DFT results

## NbTiGeSi3 (C2, monoclinic), at the lattice parameters of HfTiGeSi3
DFT (PBEsol) results
ρ(300 K): 14.6 uOhm cm

## Sn3Si2C (Cm, monoclinic)
DFT (PBEsol) results
atomic volume: 22.4 Å^3/atom

## AuCuSb (F-43m, cubic)
MS-B86bl results
DOS near EF (about ±0.2 eV): 0.330 states/eV per atom
average band velocity magnitude at EF: 9.635 10⁵ m/s

## Ti2GaB6 (R-3m, rhombohedral)
HSE06 hybrid DFT results
remark: without LO-TO splitting
highest-frequency Γ mode without LO–TO splitting: 967 cm⁻¹

## PdTeSe (P3m1)
HSE06 hybrid DFT results
remark: doubtful: it includes the strain energy of another functional's geometry
ΔHf: -0.35 eV per atom

## Ba2Pt (R-3m, rhombohedral)
LAK results
DOS near EF (about ±0.2 eV): 0.514 states/eV per atom
average band velocity magnitude at EF: 4.368 10⁵ m/s

## HfZr2CN2 (Immm, orthorhombic)
DFT (PBEsol) results
longitudinal sound velocity vl (polycrystalline): 7.322 km/s
aggregate shear-wave velocity VS: 4.365 km/s
Debye characteristic temperature from elastic data: 628.7 K

## ordered Hf0.5Ti0.5Au (P4mm, tetragonal)
r2SCAN meta-GGA results
DOS near EF (about ±0.2 eV): 0.489 states/eV per atom
average band velocity magnitude at EF: 4.609 10⁵ m/s